the aqueous cleavage of the Sn-O bond of Sn(OH)3-OSn(OH)3 (a cluster model of SnO2) by F⁻ (2 further explicit waters, etchant at 1 mol/L, an alternative to the lowest path found, a path on which the metal first binds the new group) was studied in ωB97M-V/C-PCM//B3LYP-D4 (remark: this method missed its lab check; the metal has fewer neighbors than in many solids, so may react far more easily than its film; the metal may hold too few waters; ωB97M-V's barriers on metals are below measured ones; forms with a further bridge, which can be much lower, were left out), where its activation free energy at 25 °C (largest rise from the reactants or any earlier minimum) equals 48.9 kJ/mol.
Y on Al's site next to Zn on Al's site in wurtzite AlN (P63mc) (charge +1, spin 1, about C1 symmetry, nucleus: Al with 4 N at 1.87 to 1.91 Å, 4.34 Å from the atom with the most spin) was studied in r2SCAN on HSE06 geometries (remark: the isotropic part lacks core polarization), where its ²⁷Al isotropic hyperfine coupling constant equals -10.6 MHz and its axial part b of the aluminum-27 hyperfine interaction (A∥ = A$_{iso}$ + 2b) equals 0.45 MHz.
Within r2SCAN, vacancy-compensated N-doped tetragonal ZrO$_{2}$ (P42/nmc), with N on 3.12% of anion sites and vacancies on 1.56% of O sites (Zr$_{32}$O$_{61}$N$_{2}$ supercell in its lowest-energy orientation, clamped to the +2% biaxially strained (111) plane of the polar phase) (remark: the same calculation in r2SCAN+rVV10 missed its lab check; the tetragonal cell is distorted, and is tetragonal only on average) is found to have an energy referenced to the polar Pca21 film of 2.1 meV per formula unit.
Within HSE06 on r2SCAN geometries, an O atom (bonded to 3 In; 3.01 Å from the defect) at an O vacancy holding one H (charge -1; as H on metal; the missing O was bonded to 3 In; nearest metals In at 1.7 Å, In at 1.9 Å, In at 2.2 Å, In at 3.3 Å and In at 3.7 Å) in amorphous In$_{2}$O$_{3}$ (a-In$_{2}$O$_{3}$) (remark: such values missed their lab check; a learned potential made the glass; the structure isn't a minimum in HSE06; it may ionize in a larger cell; metals trap two of the electrons, and in HSE06 such forms are almost never as stable as charge +1) is found to have a C_Q (e²qQ/h) of ¹⁷O of 5.09 MHz.
AbA BcB-stacked Janus bilayer MoSSe (S-Mo-Se/Se-Mo-S) (+2% in-plane biaxial strain, sites labeled bottom to top, uppercase for anions and lowercase for cations) was studied in LDA (remark: not checked against measurements), where its VB edge position relative to E$_{vac}$ on the upper side equals -5.921 eV and its CBM energy referenced to the top-surface vacuum level equals -4.856 eV.
Within r2SCAN, an O vacancy near the o-HfO$_{2}$(100)/a-Al$_{2}$O$_{3}$ interface (0.1 Å into the amorphous Al2O3 from interface 2, at a site bonded to 2 Al + 2 Hf, Fermi level at the VBM of orthorhombic HfO2, against O2 molecules) (remark: one site in one model; a lower structure may be missing; not checked against measurements) is found to have an E$_{form}$(q = +2) of -0.91 eV.
Within r2SCAN, the N–vacancy complex (N$_\text{S}$–V$_\text{S}$) in tungstenite (WS$_{2}$) (No. 194) (2H polytype, at the measured lattice, charge +1, C3v symmetry, local vibrational mode: the highest of 2, 2-fold degenerate) is found to have a harmonic wavenumber of 745 1/cm, a harmonic frequency from the reduced set of displacements used to compare functionals of 747 1/cm and a ν̃_harm (¹⁴N → ¹⁵N at the defect's N) of 721 1/cm.
Mn on Ti's site in tetragonal SrTiO3 (I4/mcm) (charge -2, spin 5/2, about Ci symmetry, nucleus: Mn with 6 O at 2.08 to 2.09 Å, part of the defect and with the most spin) was studied in DD-PBE0 on HSE06 geometries (remark: not checked against measurements; some of the distortion may be the host's own), where its C$_{Q}$(⁵⁵Mn) equals -4.63 MHz.
Within r2SCAN+rVV10, a C atom (in C2H5N; bonded to 2 H and N, and to 2 Co of the surface) of the adsorbed product of the step NMe2* → MeN=CH2* + H* (earlier: NMe2 is adsorbed alone) on bare Co(0001) (coverage 1.19 per nm²) (remark: the product may have lower forms) is found to have a smallest bond length d(C–H) of 1.09 angstrom, a maximum bond distance r$_{max}$(C–H) of 1.15 angstrom, a length of the C–N bond of 1.39 angstrom, a shortest C–Co bond length to the surface of 2.06 angstrom, a longest C–Co bond length to the surface of 2.12 angstrom and a height relative to the topmost heavy atom of the surface before adsorption of 1.8 angstrom.
A Ga atom (bonded to 4 O at 1.80 to 1.92 Å; 4.8 Å from the defect's centre; 3.7 Å into the amorphous InGaZnO4 from the interface) at an O vacancy with added N (charge +5; 0.5 Å into the amorphous InGaZnO4 from the interface) in a stack of amorphous SiO$_{2}$ film on amorphous InGaZnO$_{4}$ was studied in HSE06 ΔSCF (remark: atoms' shifts narrowly missed their lab check; one small model of the interface; includes a wider rearrangement of the stack; an unsure alignment; atoms move off their sites; the passivant doesn't stay bonded at the defect), where its Ga 2p chemical shift from the average binding energy in the bulk-like region of the amorphous InGaZnO$_{4}$ in the absence of the defect equals 0.41 eV.
a short-circuited TiC(001)/PbZr$_{0.5}$Ti$_{0.5}$O$_{3}$(001)/TiC(001) heterostructure with PbZr$_{0.5}$Ti$_{0.5}$O$_{3}$ in the tetragonal P4mm phase (17 cation planes thick, ending in (Zr,Ti)O2, ordered alloy, rock-salt TiC strained to fit the film, abrupt single-domain model) was studied in r2SCAN+rVV10 (remark: the same calculation in HSE06 missed its lab check; the electrode is strained by up to 7.7%; carriers spilled into the film in r2SCAN+rVV10, so barriers and fields reflect a pinned band edge, not the interface), where its conduction-band offset from the electrode Fermi level (P away from the interface) equals 1.07 eV, its electron Schottky barrier height with polarization pointing toward the interface equals -0.20 eV, its hole Schottky barrier height with polarization pointing away from the interface equals 1.75 eV and its hole Schottky barrier height with polarization pointing toward the interface equals 3.02 eV.
Within HISS, the arsenic dangling bond backed by two gallium atoms in the vicinity of the interface of Al$_{2}$O$_{3}$ with arsenic-terminated GaAs(001) (0.7 Å into the GaAs from interface 1, the upper As-terminated (001) face of GaAs against Al2O3, total charge 0, reaction: As-H + H′2 → As-H′ + HH′) (remark: one path at one site in one model; an end point may not be fully relaxed; more than one step, with one saddle converged; not checked against measurements) is found to have a transition state (TS) energy with the non-interacting neutral passivated defect and H$_{2}$ gas molecule as the reference of 1.71 eV.
one N$_{2}$ molecule on free-standing monolayer h-BN with a ten-atom, two-ring pore whose 8 edge atoms are each terminated by one H (the relaxed defect's two sides differ, and one is called the upper, in its physisorption well on the upper side on the way in) was studied in HSE06-D3(BJ) on r2SCAN+rVV10 geometries, where its calculated Γ-point band gap (94-atom sheet supercell) equals 5.34 eV.
A Zn atom (with a share of the trapped electrons; neighbours O at 1.89 and 1.95 Å; nearest metal Zn at 2.56 Å; 1.77 Å from the defect) at an O vacancy with one H 3.7 Å away (charge -1; as H on metal; the missing O was bonded to 1 In and 2 Zn; the metals nearest to the vacant site are In at 1.7 Å, Zn at 1.8 Å, Zn at 1.9 Å, Zn at 2.5 Å and Zn at 3.2 Å) in low-density a-InGaZnO$_{4}$ model with ρ = 5.24 g·cm⁻³ was studied in r2SCAN (remark: such values missed their lab check; a learned potential made the glass; metals trap two of the electrons, and in HSE06 such forms are almost never as stable as charge +1), where its ⁶⁷Zn quadrupole coupling constant (C_Q) equals 46.0 MHz and its η (EFG) equals 0.35.
Within r2SCAN molecular dynamics, a recoiling In atom in InP (F-43m) (bonded to 4 P, 144-atom cell at 0 K, kicked along [0.27 -0.77 1], 48° from pointing at a bonded neighbour, on a line that passes 1.0 Å from the In atom 4.0 Å ahead, one trajectory after a recoil of 15.7 eV) is found to have an excess potential energy over the defect-free crystal at t = 837.73 fs of 8.85 eV.
Within PBE0-D3(BJ)//ωB97X-D3(BJ), the gas-phase protolysis HfCl4 + PH3 → Hf(PH2)Cl3 + HCl (remark: the same calculation in ωB97M-V missed its lab check on activation energies; the saddle lies below the separated products) is found to have an enthalpy barrier at 298 K with respect to the free reactants on the singlet potential energy surface of 127.5 kJ/mol.
Within RPBE//rev-vdW-DF2, the reaction Ir(MeCp)(cod)* + O* → Ir(MeCp)* + cyclo[CH(O)CH2CH2CHCHCH2CH2CH]* on Ir(100) (cod: 1,5-cyclooctadiene) (remark: this method puts whole depositions too far uphill) is found to have a reaction energy for separately adsorbed reactants and products of -2.05 eV.
Within r2SCAN on HSE06 geometries, Ga on Si's site next to Ge on Si's site in alpha-quartz SiO2 (P3221) (charge +1, spin 1, about C1 symmetry, nucleus: O with 1 Si at 1.70 Å and 1 Ga at 1.90 Å, 2.84 Å from the atom with the most spin) (remark: in a test radical the isotropic part was over 25% off the all-electron value) is found to have a Fermi contact hyperfine coupling a$_{iso}$ of ¹⁷O of -36.1 MHz and a ¹⁷O anisotropic HFCC A$_{aniso}$ (A∥ = A$_{iso}$ + 2A_aniso) of -46.2 MHz.
Within HSE06, the Cl–Ga complex (Cl$_\text{C}$–Ga$_\text{Si}$) in 4H-SiC (4H polytype, charge +1, spin 1/2, on the hexagonal site of C and the hexagonal site of Si, about Cs symmetry, nucleus: Si with 4 C at 1.88 to 1.90 Å and 1 Si at 2.63 Å, 2.63 Å from the atom with the most spin, mean of 2 alike) is found to have a site spin magnetisation (Voronoi-cell integration) of 0.052 electrons, a N$_{s}$↑ − N$_{s}$↓ in the atom's PAW sphere of 0.003 electrons, an atomic p spin population ρ$_{p}$ (PAW sphere) of 0.002 electrons and an atomic d spin population ρ$_{d}$ (PAW sphere) of 0.013 electrons.
Within LAK ΔSCF on r2SCAN geometries, an O atom (neighbours Ga at 1.81 Å (which has 4 O), In at 2.10 Å (6 O), In at 2.27 Å (5 O); 3.37 Å from the defect) at an O vacancy (charge 0; the missing O was bonded to 4 In; nearest metals In at 1.8 Å, In at 1.9 Å, In at 1.9 Å, In at 3.6 Å and In at 3.7 Å) in amorphous 5:1:3 indium-gallium-zinc oxide (remark: not checked against measurements; a learned potential made the glass) is found to have an O 1s BE shift vs. mean O BE of the defect-free film of -0.39 eV.
A Se dopant on an O site in monoclinic Ga$_{2}$O$_{3}$ (charge state +2, at the O site coordinated by 3 Ga at 1.84–1.94 Å) was studied in r2SCAN, where its net Bader charge of one oxygen atom located 4.4 Å from the centre of the defect equals -1.29 e and its net Bader charge of one gallium atom located 4.4 Å from the centre of the defect equals 1.96 e.
Within HSE06 on r2SCAN geometries, R3m-phase InGaZnO$_{4}$ doped on the Zn site at V/(V + Zn) = 11.1 at.% (1.4×10²¹ V atoms/cm³) (layered Ga/Zn ordering, periodically repeated neutral impurities, r2SCAN lattice of the pure host crystal, spin-orbit coupling not included) (remark: not checked against measurements) is found to have a calculated average position of the spin-majority impurity-derived gap band with respect to the valence band top of 1.51 eV, a calculated onset of the in-gap majority-spin impurity band (VBM set to zero) of 1.50 eV, a calculated height of the majority-spin in-gap dopant band top above the VB edge of 1.53 eV, an electron filling of the in-gap majority-spin dopant band of 100 %, a V contribution to the majority-spin impurity band in the band gap of 77 % and a weight of the majority-spin in-gap impurity band on the neighbors of V of 14 %.
One CH4 molecule in amorphous GeS2 was studied in rev-vdW-DF2 on r2SCAN+rVV10 geometries (remark: not checked against measurements; a learned potential made the glass), where its energy of solution at the energetically preferred site (w.r.t. the free gas, negative means bound, median of 5 model cells) equals -0.28 eV.
F on O's site next to Hf on Al's site in α-Al2O3 (R-3c) (charge -1, spin 1/2, about C1 symmetry, nucleus: Al with 5 O at 1.89 to 2.05 Å, 3.05 Å from the atom with the most spin) was studied in r2SCAN on HSE06 geometries, where its quadrupole coupling constant C$_{Q}$(²⁷Al) equals -9.74 MHz and its site spin magnetisation (Voronoi-cell integration) equals -0.015 electrons.